formula, symmetry, method, result
orthorhombic VK2Br4, Cmmm, r²SCAN+U+rVV10, magnitude of the V quadrupole coupling constant 1.44 MHz; highest V NQR frequency 0.299 MHz
orthorhombic CuGeO3, -, r²SCAN shifted to the HSE06 gap, threshold energy for direct absorption of 1 per micrometer 3.98 eV; calculated excess of the optical onset over the energy gap 0.03 eV; threshold energy for direct absorption of 10 per micrometer 4.01 eV; 589 nm absorption coefficient due to k-conserving transitions 0.00 per μm; theoretical maximum power conversion efficiency of a 0.5 μm thick solar cell from direct absorption 0.0 %
cubic Ga16Ru7Hf6, Fm-3m, r²SCAN, Ga 4p PDOS per atom integrated over occupied states 2.1; mean energy of the filled gallium 4p states measured from the Fermi level -3.89 eV
Li3Pu3TaS8, R-3m, r²SCAN, product of resistivity and electron mean free path along the least favourable axis 382 ×10⁻¹⁶ Ω m²; transport spin polarization P_t 100 %